Simulation summary

mTASK predicts that Cu$_9$ZnGa$_2$ [P4/mmm] has a reflectance at 589 nm of 71.41 %, a refractive index at 589 nm of 1.152, an extinction coefficient at 589 nm of 3.389, a refractive index at 193 nm of 1.274 and an extinction coefficient at 193 nm of 1.873.
DFT-PBEsol gives Ti$_4$Mn$_3$Pd [P4/mmm] ([110] axis strained uniaxially by +1.6%) a density of states within about 0.2 eV of the Fermi level of 0.673 states/eV per atom, a spin polarisation near the Fermi level of -25.84 %, a largest spin moment on one atom of 0.337 μB, an energy relative to the unstrained cell of 2.546 meV/atom and a uniaxial stress, positive in tension of 4.223 GPa.
PBEsol+D3(BJ) gives CdHg3Mg4S2Se6 [Cm] (-1% uniaxial strain along [010]) a mean electron mass of 0.08 m_e.
LAK predicts that SnGe3 [P3m1] has a calculated band gap of 0.00 eV.
LDA (VWN) gives Zr$_4$C$_2$TeSe [P$\bar{6}$m2] a density of states within about 0.2 eV of the Fermi level of 0.228 states/eV per atom.
BEEF-vdW predicts that C5H3Br2N [Fmm2] has a hole mass (harmonic mean over directions) of 1.873 m_e.
DFT-PBEsol predicts that B2 AgSc [Pm-3m] (+0.5% biaxial strain in the (001) plane) has a density of states within about 0.2 eV of the Fermi level of 0.860 states/eV per atom, a mean Fermi velocity of 4.332 10⁵ m/s, an energy relative to the unstrained cell of 0.086 meV/atom and a mean in-plane stress, positive in tension of 0.298 GPa.
DFT-r2SCAN predicts that Pb$_7$STe$_6$ [R$\bar{3}$m] (at p = 8 GPa) has a volume of 29.3 Å³/atom.